| compound | case | theory | remark | result |
|---|---|---|---|---|
| glassy Ga₂O₃ | Ga atom (bonded to 4 O; 3.24 Å from the defect) at an O vacancy holding one H (charge +1; as H on metal; the missing O was bonded to 3 Ga; nearest metals Ga at 1.9 Å, Ga at 2.2 Å, Ga at 2.2 Å, Ga at 3.2 Å and Ga at 3.4 Å) | LAK on r²SCAN geometries | such values missed their lab check; a learned potential made the glass; the sign means little, as η is near 1 | ⁷¹Ga QCC (C_Q) -3.8 MHz |
| a-In-Zn-O (cation ratio In:Zn = 1:2) | O atom (of a hydroxyl; neighbours Zn at 1.92 Å (which has 4 O), Zn at 2.04 Å (4 O), In at 2.35 Å (6 O); H at 1.000 Å; 1.0 Å from the defect) at interstitial H (charge -1; as a hydroxyl; nearest metals Zn at 2.3 Å, Zn at 2.4 Å, In at 2.8 Å, Zn at 3.0 Å and In at 3.0 Å) | LAK on r²SCAN geometries | such values missed their lab check; a learned potential made the glass; it may ionize in a larger cell; metals trap two of the electrons, and in HSE06 such forms are almost never as stable as charge +1 | C_Q(¹⁷O) -4.29 MHz; electric-field-gradient (EFG) asymmetry η 0.30 |
| the reaction MoHCp(CO)3* → MoH(cyclo[CCHCHCHCH])(CO)3* + H* on Mo(110) precovered with 9.1 CO per nm² | 1.75 nm² cell | harmonic transition-state theory on optB88-vdW//rev-vdW-DF2 | the same calculation in rev-vdW-DF2 missed its lab check on clean surfaces' barriers; the barrier may be too high, as the path starts above the reactants' lowest state; a lower path, on which other bonds change too, may exist; may be too fast, as any rise to the separated fragments isn't counted | 200 °C forward rate constant, log10(k/s⁻¹) -16.9; 300 °C forward rate constant, log10(k/s⁻¹) -11.6; 400 °C forward rate constant, log10(k/s⁻¹) -7.8 |
| hydroxylated α-Al₂O₃(0001) surface with 15.3 bridging OH groups per nm² | band of the antisymmetric C-H stretch of CH2 bonded to two C (one mode per cell) at the reacting site after the step Ru(chd)(CO)3 → Ru(chd)(CO)2* + CO (chd = 1,3-cyclohexadiene), 1.4 nm² supercell | r²SCAN+rVV10 | the product may have lower forms | ⟨d⟩ of the stretching bonds 1.094 Å; Cartesian IFC between the bonded atoms in the bond direction 29.4 eV/Å² |